Simulation summary

| Compound | System | Method | Remark | Segregation energy from its most stable site in bulk CuAl2 (negative if bound) [eV] |
|---|---|---|---|---|
| θ-CuAl₂ (5̄ 3̄ 4)/(3̄ 2 1) asymmetric 31° grain boundary doped with interstitial carbon | MLIP stability rank 86/95 (rank 1 most stable), solute coverage 0.91 atoms/nm² | GGA-PBEsol | not checked against measurements | 0.78 |